According to transition-state theory on HSE06-D3(BJ)//r2SCAN+rVV10, tetrakis(dimethylamido)hafnium adsorbed on a full inhibitor layer of aniline (bound by aniline + OH* → C6H6N* + H2O; 4.6 per nm²) on HfO₂(1̄11) (monoclinic, hydroxylated, terminal OH 2.3/nm², bridging OH 2.3/nm²) (supercell area 1.31 nm², p_gas = 10 Pa) (remark: not checked against measurements; with estimated vibrations) has a log₁₀ of the equilibrium fractional surface coverage of the undissociated molecule at 250 °C, reactions excluded of -9.4.
According to optB88-vdW//r2SCAN+rVV10, the reaction Co(CO)3(NO) → Co(CO)3* + NO* at a full inhibitor layer of aniline (bound by aniline → C6H6N* + ½ H2; 4.5 per nm²) on clean TiN(100) surface (simulation cell cross-section 1.78 nm²) (remark: not checked against measurements) has an E(adsorbed products) − E(separated reactants) of 1.66 eV.